Computed values

ZB indium phosphide, In-on-P antisite defect, in its lowest form at each charge / HSE06 / ΔEf (q = -1, EF = E_VBM) at a hydrostatic volume change ΔV/V0 = -1.5%: 128 meV / ΔEf (q = -1, EF = E_VBM) at a hydrostatic volume change ΔV/V0 = +1.5%: -129 meV / change in defect formation energy at -2% biaxial strain in the (001) plane, most favorable orientation, charge state -1, Fermi level at the VBM: 8 meV / change in defect formation energy at +2% biaxial strain in the (001) plane, most favorable orientation, charge state -1, Fermi level at the VBM: -371 meV / formation energy at -1% strain under [110] uniaxial stress relative to the unstrained crystal, charge state -1, energetically most favourable orientation, Fermi level at the valence band maximum: -62 meV / formation energy at +1% strain under [110] uniaxial stress relative to the unstrained crystal, charge state -1, energetically most favourable orientation, Fermi level at the valence band maximum: -92 meV
diamond-cubic germanium in Fd-3m, Bi at a substitutional site, in its lowest form at each charge / HSE06 / ΔEf (q = +1, EF = E_VBM) at a hydrostatic volume change ΔV/V0 = -1.5%: 117 meV / ΔEf (q = +1, EF = E_VBM) at a hydrostatic volume change ΔV/V0 = +1.5%: -113 meV / formation energy at -2% (001) biaxial strain relative to the unstrained crystal, charge state +1, Fermi level at the valence band maximum: 303 meV / formation energy at +2% (001) biaxial strain relative to the unstrained crystal, charge state +1, Fermi level at the valence band maximum: -19 meV / ΔEf (q = +1, EF = E_VBM) at -1% strain under uniaxial stress along [110]: 117 meV / ΔEf (q = +1, EF = E_VBM) at +1% strain under uniaxial stress along [110]: -5 meV
diamond cubic silicon in Fd-3m, S at a substitutional site adjacent to As at a substitutional site, in its lowest form at each charge / HSE06 / formation energy change ΔE_form of the defect in charge state 0 for a -1.5% hydrostatic change in cell volume: 17 meV / formation energy change ΔE_form of the defect in charge state 0 for a +1.5% hydrostatic change in cell volume: -22 meV / formation energy shift for q = 0 under -2% in-plane biaxial strain on (001), energetically preferred orientation: -57 meV / E_form(ε = -1%) − E_form(ε = 0), uniaxial σ ∥ [110], q = 0, lowest-energy orientation: -50 meV / E_form(ε = +1%) − E_form(ε = 0), uniaxial σ ∥ [110], q = 0, lowest-energy orientation: -56 meV
HfZrO4 (HZO) in Pc, H at an interstitial site adjacent to a substitutional Y impurity at the Zr site, an ordered alloy, in its lowest form at each charge / HSE06 (remark: not checked against measurements) / formation energy change ΔE_form of the defect in charge state 0 for a -1.5% hydrostatic change in cell volume: 155 meV / formation energy change ΔE_form of the defect in charge state 0 for a +1.5% hydrostatic change in cell volume: -150 meV / change in defect formation energy at -2% biaxial strain in the (001) plane for charge state 0: 264 meV / change in defect formation energy at +2% biaxial strain in the (001) plane for charge state 0: -232 meV / ΔEf (q = 0) at -1% strain under uniaxial stress along [100]: 39 meV / ΔEf (q = 0) at +1% strain under uniaxial stress along [100]: -34 meV